{"compound": "Nb on Mo's site beside an adatom of H in free-standing monolayer 2H-MoS2", "method": "r²SCAN+rVV10", "ground-state charge for electron chemical potential at midgap [e]": 0.00}
{"compound": "interstitial Si inside the layer in free-standing monolayer 2H-WSe2", "method": "dielectric-dependent range-separated hybrid r²SCAN", "ground-state charge for electron chemical potential at midgap [e]": 0.00, "most positive stable charge state [e]": 1, "lower limit of the stable charge-state range [e]": 0.00}
{"compound": "Ta substitution at W paired with a neighbouring H adatom, free-standing 2D 2H-WS₂", "method": "HSE06 hybrid DFT", "remark": "a charge is only barely stable", "ground-state charge for electron chemical potential at midgap [e]": 0.00, "most positive stable charge state [e]": 0.00, "lower limit of the stable charge-state range [e]": -1}
{"compound": "single W atom adsorbed on a suspended h-BN monolayer", "method": "HSE06 hybrid DFT", "ground-state charge for electron chemical potential at midgap [e]": 0.00, "most positive stable charge state [e]": 1, "lower limit of the stable charge-state range [e]": -1}
{"compound": "Br_Te in free-standing monolayer 2H-MoTe₂", "method": "dielectric-dependent range-separated hybrid r²SCAN", "ground-state charge for electron chemical potential at midgap [e]": 1, "most positive stable charge state [e]": 1, "lower limit of the stable charge-state range [e]": -1}
{"compound": "CH group replacing one S atom in a suspended 1T-SnS₂ monolayer", "method": "dielectric-dependent range-separated hybrid r²SCAN", "remark": "a further charge may be stable; a charge is only barely stable", "ground-state charge for electron chemical potential at midgap [e]": -1, "most positive stable charge state [e]": 2, "lower limit of the stable charge-state range [e]": -1}
{"compound": "Mo adatom on a freestanding 2H-MoSe₂ monolayer", "method": "HSE06 hybrid DFT", "remark": "a charge is only barely stable", "ground-state charge for electron chemical potential at midgap [e]": 1, "most positive stable charge state [e]": 1, "lower limit of the stable charge-state range [e]": -1}
{"compound": "an adatom of Se on free-standing monolayer 1T-PtSe2", "method": "r²SCAN+rVV10", "ground-state charge for electron chemical potential at midgap [e]": 0.00}
{"compound": "OH group replacing one Se atom in a suspended 1T-SnSe₂ monolayer", "method": "dielectric-dependent range-separated hybrid r²SCAN", "ground-state charge for electron chemical potential at midgap [e]": 1, "most positive stable charge state [e]": 1, "lower limit of the stable charge-state range [e]": 0.00}
{"compound": "substitutional defect I_Se in an unsupported InSe sheet one monolayer thick", "method": "HSE06 hybrid DFT", "ground-state charge for electron chemical potential at midgap [e]": 1, "most positive stable charge state [e]": 1, "lower limit of the stable charge-state range [e]": -1}